HSEsol gives triclinic Mg₃Cd₈ZnTe₁₂ (No. 1) a calculated band gap including spin-orbit coupling of 1.66 eV, a calculated density of 5.36 g/cm³ and a formation energy with respect to competing phases of 4 meV/atom. r2SCANh gives monoclinic Zn₈WTe₇O₃₂ (No. 5) a calculated band gap including spin-orbit coupling of 2.85 eV, a calculated density of 6.63 g/cm³ and a formation energy with respect to competing phases of 3 meV/atom. HSEsol predicts that monoclinic Sr₇MgTi₁₂O₃₂ (No. 8) has a calculated band gap including spin-orbit coupling of 4.29 eV, a calculated density of 4.34 g/cm³ and a formation energy with respect to competing phases of 60 meV/atom. r2SCANh predicts that tetragonal PbMg₇Hg₄Zn₄S₁₆ (No. 82) has a calculated band gap including spin-orbit coupling of 1.39 eV, a calculated density of 4.38 g/cm³ and a formation energy with respect to competing phases of 58 meV/atom. HSE06 predicts that Ag16Ga15AlSe24S8 (P1) has a calculated band gap including spin-orbit coupling of 1.60 eV, a calculated density of 5.31 g/cm³ and a formation energy with respect to competing phases of 6 meV/atom. HSE06 gives cubic Ba₈Sr₈Ca₈WMo₇O₄₈ (No. 216) a calculated band gap including spin-orbit coupling of 3.48 eV. HSE06 gives Al8SnGe7O28 (P1) a calculated band gap including spin-orbit coupling of 5.28 eV, a calculated density of 4.15 g/cm³ and a formation energy with respect to competing phases of 40 meV/atom. r2SCANh predicts that triclinic SrMg₈Cd₁₅S₂₄ (No. 1) has a calculated band gap including spin-orbit coupling of 3.04 eV, a calculated density of 3.83 g/cm³ and a formation energy with respect to competing phases of 26 meV/atom.